DFT results

Compound, Space group, Theory, Result
Ca3Si, Pnma, DFT (r2SCAN), number of interstitial electrons per formula unit 0.87
tetragonal LaTcSiN, P4/nmm, DFT (r2SCAN), Si 3p electron count per atom (filled states) 2.4; occupied Si 3p band center relative to the Fermi level -3.75 eV; N 2p electron count per atom (filled states) 4.1; occupied N 2p band center relative to the Fermi level -3.73 eV
orthorhombic Y6Zn2Bi, Immm, DFT (r2SCAN), density of states at the Fermi level with spin-orbit coupling 0.62 per eV per atom
rhombohedral Th3AsN3, R-3, r2SCAN shifted to the HSE06 gap, calculated optical absorption onset relative to E_g 0.11 eV; absorption threshold for vertical transitions at α = 10 μm⁻¹ 2.55 eV; direct-transition absorption coefficient α(589 nm) 5.8 per μm; ideal solar cell efficiency for a 0.5 μm thick absorber with direct absorption only 27.1 %